First-principles data

Crystal & System & Theory & Remark & Segregation energy referenced to the solute's lowest-energy site in bulk Ru (negative values favor segregation) [eV] \\
\hline
Ti diffusion along the coincidence interface of Ru(0001) with Si-terminated 3C-SiC(111) & 4:3 lattice match, 30° rotation, strains of 1.4% and 1.4% in SiC & GGA-PBEsol & the same calculation in r2SCAN missed its lab check; an idealized interface & -0.95 \\
boundary diffusion of Ti in hcp Ru along the (10-13)[1-210] symmetric tilt boundary & - & GGA-PBEsol & the same calculation in r2SCAN missed its lab check & -0.44 \\